Calculated properties

Crystal, Space group, System, Functional, Remark, Result
"Mo native oxide, modeled as a-MoO3 with 4.1 OH/nm²", -, "reaction MoCl5 → MoCl4* + Cl* at a full inhibitor layer of 3-hexyne (bound by hexyne + H* → C6H11*; 2.7 per nm²), 1.46 nm² slab cell, gas phase at 10 Pa", transition-state theory on r²SCAN+rVV10, "not checked against measurements; a product has no bond to the surface, and might desorb; a surface atom is drawn up, over an unknown barrier; an unconfirmed saddle; may be too low, as electrons probably enter the slab's coarsely sampled conduction band; one patch of a glass that a learned potential made; the product can fall back, so it assumes a further step that takes 1 s; with estimated vibrations", "log10 of the net rate per site in s⁻¹ at 250 °C, ignoring competing reactions 0.7; log10 of the net rate per site in s⁻¹ at 400 °C, ignoring competing reactions -2.7; log10 of the net rate per site in s⁻¹ at 550 °C, ignoring competing reactions -4.8"
N vacancy close to the interface between SiO2 and the underlying Si3N4, -, "within a-Si3N4, 6.2 Å beyond interface 2, first shell of 3 Si", DFT-HSE06, one site in one model; one charge is only metastable; the glass itself may hold the carrier; not converged with the cell's size; this method missed its lab check; includes rebonding, vertical charge transition level above the VBM of amorphous Si3N4 (charge -3 → -4) 5.21 eV; energy gained by relaxing the defect in charge state -4 from the geometry of charge state -3 0.75 eV; vertical charge transition level above the VBM of amorphous Si3N4 (charge -4 → -3) 3.49 eV; energy gained by relaxing the defect in charge state -3 from the geometry of charge state -4 0.96 eV; configuration-coordinate difference ΔQ between the -3 and -4 charge states 3.3 amu^½ Å
amorphous InGaZnO4 of low density (5.24 g/cm³), -, "O atom (bonded to 1 In and 3 Zn at 1.92 to 2.07 Å), defect-free, quenched sample 3", HSE06 on r²SCAN geometries, such values missed their lab check; a learned potential made the glass, ¹⁷O quadrupolar coupling constant C_Q 1.61 MHz
"initially bare bixbyite In2O3(111), after adsorbing 5.1 HF per nm²", -, 1.78 nm² cell, r²SCAN+rVV10, "a rebuilt layer, which a real surface needn't reach", "avg. Bader partial charge prior to modification, surface O binding 1 added H -1.24 e; Q_Bader (mean, after modification) of surface O bonded to 1 added H -1.26 e; mean O–In back-bond length before modification, for back bonds that stay intact, surface O bonded to 1 of the added H 2.133 angstrom; average backbond length to In after the modification for surface O bound to 1 of the added H (intact backbonds only) 2.265 angstrom"
monoclinic HfO2(-111) hydroxylated to 2.3 bridged and 2.3 terminal OH groups/nm², -, "surface O atom (bonded to 2 Hf, and to Hf of the adsorbate; 0.7 Å below the adsorbate-free surface's top heavy atom) beside the adsorbed product of the step O-H* + O-Hf(NEt2)3* → (O)2Hf(NEt2)2* + HNEt2 (earlier: Hf(NEt2)4 binds at O-H and loses NEt2 as HNEt2), 0.76 nm⁻² coverage", HSE06 ΔSCF on r²SCAN+rVV10 geometries, "its lab check passed, but had no case like this; the product may have lower forms", binding energy Eb of the oxygen 1s level with respect to the vacuum level of the surface without adsorbates (calibrated to one measured line) 534.78 eV; O 1s CLS relative to the substrate component -0.41 eV
gas-phase reaction RuOF2 → RuF2 + O, -, -, optB88-vdW//PBE0-D3(BJ), not checked against measurements; a ground state's spin is unsure; spin-orbit coupling is treated only roughly, reaction enthalpy ΔrH at T = 298 K 520.3 kJ/mol
gas-phase dissociative ionization e⁻ + SiCpCl3 → SiCl3⁺ + Cp + 2 e⁻, -, -, B2GP-PLYP-D3(BJ)//ωB97X-D3(BJ), not checked against measurements, thermodynamic threshold (T = 0 K) 11.07 eV
amorphous SiO2 film surface with an areal OH density of 4.1/nm², -, "HfI4 adsorbed on a full inhibitor layer of trimethoxy(propyl)silane (bound by Si(nPr)(OMe)3 + H* → SiC5H13O2* + CH4O; 2.8 per nm²), 1.45 nm² slab cell, gas phase at 10 Pa", transition-state theory on rev-vdW-DF2//r²SCAN+rVV10, not checked against measurements; one patch of a glass that a learned potential made; the slab has a lower form; with estimated vibrations, "log10(equilibrium coverage) of the molecularly adsorbed species at 250 °C, as a fraction of sites and with reactions neglected -10.6"
amorphous SiBCN with 8 at.% H (Si28B24N54C8H10 model), -, "one CO molecule, min.-energy site, 1 cell, d(center–nearest atom) = 2.71 Å in pristine glass, min. contact d(C···H) = 2.39 Å", PBE0-D3(BJ) on r²SCAN+rVV10 geometries, "not checked against measurements; the glass is a bond-switching model; for the intact gas, which may also react with the glass", incorporation energy relative to the isolated gas species (negative if bound) -0.33 eV
gaseous OsI2⁺, -, "sextet, cation of: osmium diiodide", ωB97X-D3(BJ), -, Hirshfeld charge on Os 0.57 e; Hirshfeld charge on each I atom 0.22 e; Hirshfeld spin population ρ_spin(Os) 3.79; Hirshfeld spin on each I 0.60
the reaction Al(CH3CH(CH2)CH3)3Cl* → Al(CH3CH(CH2)CH3)3* + Cl* on Al/Co-terminated CoAl(110), -, -, harmonic transition-state theory on optB88-vdW//rev-vdW-DF2, "the same calculation in rev-vdW-DF2 missed its lab check on barriers; the program warned about an electronic state; the barrier may be too low, as DFT didn't follow the whole path", "log10 of the rate constant of the forward reaction in s⁻¹ at 200 °C 9.7; log10 of the rate constant of the forward reaction in s⁻¹ at 300 °C 10.2; log10 of the rate constant of the forward reaction in s⁻¹ at 400 °C 10.6; log10 of the reverse rate constant in s⁻¹ at 300 °C, per site at unit coverages 7.4"
additional O atom in a-TiSi, -, "in one cell, at the most stable site, with nearby atoms Ti 2.02, Ti 2.03, Ti 2.10, Ti 2.17, Ti 2.23 Å away, without zero-point energy", PBEsol on rescaled r²SCAN geometries, "not checked against measurements; a site's energy may be too low, if the glass itself settled; a learned potential made the glass", energy change per atom on dissolving from triplet O2 gas into the most stable site -3.97 eV
diamond-cubic Ge, "Fd-3m, no. 227", "boron-vacancy complex, at the measured lattice, charge 0, spin 1/2, about Cs symmetry, nucleus: Ge with 4 Ge at 2.45 to 2.46 Å, 4.09 Å from the atom with the most spin", DFT-HSE06, "sensitive to the k-mesh; rough, as it's sensitive to the k-mesh; the isotropic part lacks core polarization", isotropic ⁷³Ge hyperfine constant -13.6 MHz; ⁷³Ge axial hyperfine parameter b (defined by A∥ = a + 2b) -2.06 MHz
gas-phase dissociative ionization e⁻ + c-C4H2F4 → C4H2F3⁺ (SMILES F[C]1C=CC1(F)F) + F + 2 e⁻, -, "parent molecule: 3,3,4,4-tetrafluorocyclobutene", B2GP-PLYP-D3(BJ)//ωB97X-D3(BJ), this method's mean absolute error is over its lab check's limit, thermodynamic threshold (T = 0 K) 12.67 eV
AlH2(acac) adsorbed on Al-terminated RuAl(100), -, acac: acetylacetonate, optB88-vdW//rev-vdW-DF2, the same calculation in rev-vdW-DF2 missed its lab check, "adsorption energy ΔE_ads (exothermic negative) -3.00 eV; formation energy referenced to solid Al and gas-phase CH4, H2O and H2 0.89 eV"
WC, "P-6m2, no. 187", "free-standing (10-10) slab, 1.77 nm thick,, C-terminated upper face, dissimilar lower face, 14 atomic layers, I ∥ [1-210] at 300 K", RPBE on rescaled r²SCAN geometries, not checked against measurements; functionals differ widely on its moments, Sharvin conductance per unit width with EF shifted by -0.2 eV 16.3 G₀/nm; Sharvin conductance per unit width with EF shifted by -0.1 eV 15.0 G₀/nm; Sharvin conductance per unit width with EF shifted by +0.1 eV 11.6 G₀/nm; Sharvin conductance per unit width with EF shifted by +0.2 eV 9.84 G₀/nm